Simulation summary

Q: What does r²SCAN with HSE06 band edges give for a bromine dopant on a sulfur site in gudmundite (FeSbS) (under the most favorable growth conditions for the defect)?
A: The formation energy (EF = Eg/2) is 1.72 eV.

Task: estimate the r²SCAN with HSE06 band edges result for a nitrogen monovacancy in SrMg3TiN4 (I4_1/a, tetragonal) (16f (0.08, 0.08, 0.69), growth conditions giving the lowest defect formation energy).
Answer: formation energy (EF = Eg/2) 0.88 eV

Task: estimate the r²SCAN+rVV10 with HSE06 band edges result for an arsenic interstitial in InP (indium monophosphide) (under the most favorable growth conditions for the defect) (remark: further charges may be stable).
Answer: formation energy (EF = Eg/2) 3.02 eV

Q: What does r²SCAN with HSE06 band edges give for an iron dopant on a zinc site in Ca2ZnO3 (Cmc2_1, orthorhombic) (under the most favorable growth conditions for the defect) (remark: further charges may be stable)?
A: The formation energy (EF = Eg/2) is -0.58 eV.

Task: estimate the r²SCAN with HSE06 band edges result for a silicon dopant on an antimony site in double perovskite Ba2YSbO6 (under the most favorable growth conditions for the defect) (remark: further charges may be stable).
Answer: formation energy (EF = Eg/2) 1.59 eV

Task: estimate the r²SCAN with HSE06 band edges result for a vanadium dopant on a gallium site in BaSr2GaO4F (I4/mcm, tetragonal) (under the most favorable growth conditions for the defect) (remark: further charges may be stable).
Answer: formation energy (EF = Eg/2) -0.22 eV

Task: estimate the r²SCAN with HSE06 band edges result for a nitrogen dopant on an oxygen site in ordered Sn0.25Ge0.75O2 (Immm, orthorhombic) (4j site at (0.5, 0, 0.31), most favorable growth conditions for the defect).
Answer: formation energy (EF = Eg/2) 2.41 eV

Task: estimate the r²SCAN+rVV10 with HSE06 band edges result for a nitrogen dopant on a tellurium site in Cu2MgSnTe4 (I-42m, tetragonal) (under the most favorable growth conditions for the defect).
Answer: formation energy (EF = Eg/2) 2.64 eV

Task: estimate the r²SCAN+rVV10 with HSE06 band edges result for an iron dopant on a gallium site in Bi3GaS6 (Cmc2_1, orthorhombic) (under the most favorable growth conditions for the defect) (remark: further charges may be stable).
Answer: formation energy (EF = Eg/2) 0.54 eV

Task: estimate the r²SCAN+rVV10 with HSE06 band edges result for a gallium antisite on the strontium site in Sr2GaAlSe5 (Cmc2_1, orthorhombic) (Wyckoff position 4a at (0, 0.12, 0.38), chemical potentials most favourable to the defect) (remark: further charges may be stable).
Answer: formation energy (EF = Eg/2) 1.35 eV

Task: estimate the r²SCAN+rVV10 with HSE06 band edges result for the bismuth self-interstitial in bismuthinite (bismuth sulphide) (under the most favorable growth conditions for the defect).
Answer: formation energy (EF = Eg/2) 1.00 eV

Q: What does r²SCAN with HSE06 band edges give for the beryllium self-interstitial in LiBeN (P2_1/c, monoclinic) (under the most favorable growth conditions for the defect)?
A: The formation energy (EF = Eg/2) is 1.39 eV.